First-principles data

amorphous form of InGaZnO₄, O atom (bonded to 3 In and 1 Zn; 3.19 Å from the defect) at interstitial H (charge -1; as a hydroxyl; nearest metals Zn at 2.4 Å, Zn at 2.4 Å, Zn at 2.4 Å, Zn at 2.9 Å and Zn at 3.0 Å)
functional: DFT-r2SCAN
remark: not checked against measurements; a learned potential made the glass; metals trap two of the electrons, and in HSE06 such forms are almost never as stable as charge +1; includes a lasting rearrangement of the glass; without the cell's charged background, about 0.2 eV higher per unit of positive charge; with the core hole its sign may differ
O 1s binding energy shift in the initial-state approximation, relative to the O mean in the pristine film: -0.03 eV
initial-state O 1s core-level binding energy shift relative to the same atom in the defect-free structure: 0.14 eV

amorphous Ga-Zn oxide (Ga:Zn = 1:5), O atom (bonded to 1 Ga and 2 Zn; 3.87 Å from the defect) at interstitial H (charge -1; as a hydroxyl; nearest metals Zn at 2.2 Å, Ga at 2.3 Å, Zn at 2.5 Å, Zn at 2.6 Å and Zn at 2.7 Å)
functional: DFT-r2SCAN
remark: not checked against measurements; a learned potential made the glass; metals trap two of the electrons, and in HSE06 such forms are almost never as stable as charge +1; includes a lasting rearrangement of the glass; without the cell's charged background, about 0.2 eV higher per unit of positive charge; with the core hole its sign may differ
O 1s binding energy shift in the initial-state approximation, relative to the O mean in the pristine film: -0.82 eV
initial-state O 1s core-level binding energy shift relative to the same atom in the defect-free structure: 0.04 eV